Computed values

Calculations on wurtzite-derived Zn2SbN3 (Cmc2_1) with a calculation of effective masses (r2SCAN on HSE06's structure, without spin-orbit coupling) yield a mh* along the lightest direction of 1.21 m₀, a mh* along the heaviest direction of 2.86 m₀, a vertical energy spacing from the valence band edge to the next band below of 0.02 eV, a min[E_CB2(k) − E_CB1(k)] for k near the CBM (r2SCAN) of 2.53 eV and a smallest separation ΔE_min to the next band for near-edge hole states of 0.00 eV.
With DFT-r2SCAN, we obtain for RaCaPb2F8 (P4/mmm) a volume per atom of 17.3 A^3/atom.
With HSE06+D3, we obtain for orthorhombic KCdSb (Pnma) a ΔHf of -0.49 eV/atom.
With a learned potential, on slabs that it relaxed and DFT didn't, we obtain for SrCu2As2 (P4/nmm) (face: (0 0 1)) an average surface energy of the equilibrium crystal shape from slabs relaxed with a machine-learned potential rather than DFT of 0.95 J m⁻², a relative area of the predominant {hkl} family on the equilibrium crystal shape (ECS), from MLIP-optimized slabs without DFT reoptimization of 39 %, a Wulff shape flatness (MLIP-relaxed slabs, no DFT relaxation) of 1, an elongation of the Wulff construction from slabs optimized with a machine learning interatomic potential but not with DFT of 1.05, a Wulff shape sphericity (MLIP-relaxed slabs, no DFT relaxation) of 0.96 and a relative area of the {001} form in the equilibrium morphology (slabs optimised with a machine-learning force field, not by DFT) of 4 %.